DFT results

LaCu$_{3}$O$_{6}$ in C2/m was studied in r2SCAN meta-GGA, where its atomic volume equals 12.2 Å³/atom.